DFT results

optB88-vdW//rev-vdW-DF2 run on dissociation of adsorbed CH3CH(CH3)OH into adsorbed CH3CH(CH3)O and H on Rh(111) at an EtCp precoverage of 1.9 nm⁻², 1.57 nm² cell (remark: the same calculation in rev-vdW-DF2 missed its lab check on clean surfaces' barriers) finished: intrinsic activation energy of the surface step, from the adsorbed reactant = 0.67 eV
rev-vdW-DF2 run on *HCOOH → *CHOH + *O on CO*-precovered Ir(111), 7.8 CO* nm⁻², 1.03 nm² cell (remark: this method missed its lab check on clean surfaces' barriers; the barrier may be too high, as the path starts above the reactants' lowest state; the layer rearranges into a higher form than its reference, and a lower one may exist) finished: intrinsic activation energy of the surface step, from the adsorbed reactant = 1.48 eV, apparent activation energy relative to the gas-phase reactant = 0.97 eV, change in transition-state energy from the clean surface, with both energies relative to the gas = 0.81 eV
optB88-vdW//rev-vdW-DF2 run on splitting of surface-bound SiClN(CH3)2 into surface-bound SiN(CH3)2 and one chlorine adatom on the nickel/silicon-terminated (010) face of NiSi (b the shortest axis, c the longest) (remark: the same calculation in rev-vdW-DF2 missed its lab check) finished: intrinsic activation energy of the surface step, from the adsorbed reactant = 0.75 eV
r²SCAN+rVV10//rev-vdW-DF2 run on conversion of one adsorbed N2H4 to 2 adsorbed NH2 species on the molybdenum (321) surface precovered by (CH3)3CN at an areal density of 3.0 per nm², 1.67 nm² cell (remark: the same calculation in rev-vdW-DF2 missed its lab check on clean surfaces' barriers; the layer has a lower arrangement that the search missed; the layer rearranges into a higher form than its reference, and a lower one may exist; the search may have missed a lower arrangement of the layer) finished: intrinsic activation energy of the surface step, from the adsorbed reactant = 0.29 eV, reverse barrier referenced to the products adsorbed separately = 3.91 eV
rev-vdW-DF2 run on reaction Ru(dmbd)(CO)3* → Ru(CO)3* + dmbd* on Ru(10-15) precovered with 1.2 dmbd per nm², 1.69 nm² cell, dmbd: 2,3-dimethylbutadiene (remark: this method missed its lab check on clean surfaces' barriers; an adsorbed state may be short-lived) finished: intrinsic activation energy of the surface step, from the adsorbed reactant = 0.35 eV
optB88-vdW//rev-vdW-DF2 run on bond-breaking step that turns adsorbed CH3N(CH2)CH3 into adsorbed CH3N(CH)CH3 plus hydrogen adatom on Al/Ru-terminated RuAl(110) (remark: the same calculation in rev-vdW-DF2 missed its lab check) finished: intrinsic activation energy of the surface step, from the adsorbed reactant = 0.27 eV
r²SCAN+rVV10//rev-vdW-DF2 run on the reaction CH2NH2* → CHNH2* + H* on Al-terminated NiAl(100) (remark: the same calculation in rev-vdW-DF2 missed its lab check) finished: intrinsic activation energy of the surface step, from the adsorbed reactant = 1.66 eV
rev-vdW-DF2 run on surface reaction CH3C(CH2)CH3* → CH3C(CH2)CH2* + H* over θ-CuAl2(101) (Al/Cu termination) (remark: this method missed its lab check) finished: intrinsic activation energy of the surface step, from the adsorbed reactant = 0.62 eV, apparent activation energy relative to the gas-phase reactant = 0.16 eV
RPBE//rev-vdW-DF2 run on reaction Ti(CH2)Cl3* → TiCl3* + CH2* on Si/Ti-terminated C54-TiSi2(131) (axes a < b < c) finished: intrinsic activation energy of the surface step, from the adsorbed reactant = 0.26 eV